[r2SCAN+rVV10] (111)-oriented germanium in which every top surface atom carries one H atom, etch step (*Ge)3GeH + HBr(g) → (*Ge)3GeBr + H2(g) (HBr replacing H), periodic slab with a lateral area of 1.25 nm²: Ge-Br distance at the transition state (a bond that the reaction forms) = 3.08 Å, H-H distance at the transition state (a bond that the reaction forms) = 0.84 Å, scissile Br–H bond length in the transition structure = 2.00 Å, scissile Ge–H bond length in the transition structure = 1.96 Å, transition-state imaginary frequency ν‡ (lower limit) = 669 1/cm